DFT results

When Hf-site Ca adjacent to Hf-site Ti in monoclinic HfO2 (charge -1, spin 1/2, about C1 symmetry, nucleus: O with 1 Ti at 1.87 Å, 1 Hf at 2.12 Å and 1 Ca at 2.53 Å, 2.16 Å from the atom with the most spin) is calculated with DFT-HSE06 (remark: this charge is never the stable one), the isotropic hyperfine parameter a for ¹⁷O is -51.1 MHz, the ¹⁷O anisotropic HFCC A_aniso (A∥ = A_iso + 2A_aniso) is -64.4 MHz, the e²qQ/h for ¹⁷O is -6.18 MHz, the ηQ is 0.55, the Voronoi atomic spin population ρ is 0.402 electrons and the integrated s spin density inside the atomic PAW sphere is 0.009 electrons.
When Mg on Al's site next to a vacancy of Al in theta-Al2O3 [C2/m] (charge -1, spin 3/2, on the Al site with 4 O at a mean 1.77 Å and the Al site with 6 O at a mean 1.93 Å, about Cs symmetry, nucleus: O with 2 Al at 1.90 Å, with the most spin) is calculated with r2SCAN on HSE06 geometries (remark: the ground state is unsure; in a test radical the isotropic part was over 25% off the all-electron value), the isotropic hyperfine parameter a for ¹⁷O is -33.9 MHz and the ¹⁷O anisotropic HFCC A_aniso (A∥ = A_iso + 2A_aniso) is -43.1 MHz.
When Zr-site Si adjacent to an O vacancy in monoclinic ZrO2 [P21/c, No. 14] (charge +1, spin 1/2, on the O site with 3 Zr at a mean 2.09 Å, about C1 symmetry, nucleus: O with 4 Zr at 2.16 to 2.35 Å, 5.96 Å from the atom with the most spin) is calculated with DFT-HSE06 (remark: this charge is never the stable one), the isotropic hyperfine parameter a for ¹⁷O is -18.2 MHz, the ¹⁷O anisotropic HFCC A_aniso (A∥ = A_iso + 2A_aniso) is -1.27 MHz, the e²qQ/h for ¹⁷O is -1.16 MHz, the ηQ is 0.30, the Voronoi atomic spin population ρ is 0.013 electrons and the integrated s spin density inside the atomic PAW sphere is 0.002 electrons.